Computed values

When the band of the O-H stretch of weakly hydrogen-bonded OH bonded to Si (the lower in wavenumber of 2 such; one mode per cell) at the reacting site before the step O-H* + InMe3 → O-InMe2* + CH4 on α-cristobalite SiO₂(101) surface with 4.9 single silanol groups per nm² (1.6 nm² cell) is calculated with GGA-PBEsol (remark: not checked against measurements), the infrared intensity I_⊥ (per cell, field perpendicular to the surface plane) is 15 km/mol.